First-principles data

chalcopyrite magnesium silicon nitride, temperature: 300; Boltzmann equation in the hybrid HSE06; mean lattice thermal conductivity at 300 K by the Boltzmann equation in HSE06: 63.10 W/(m K); lattice thermal conductivity in HSE06 at 300 K in the worst direction: 57.8 W/(m K); ratio of the best direction's lattice thermal conductivity to the worst's at 300 K by the Boltzmann equation in HSE06: 1.14; mean width of the phonons, as a share of their frequency, at 300 K by the Boltzmann equation in HSE06: 0.37 %; share of the lattice thermal conductivity that is tunnelling between modes at 300 K by the Boltzmann equation in HSE06: 0.55 %; vs measured: MgSiN2 (Pna21): thermal conductivity = 23 W/(m K) (ceramic, 300 K)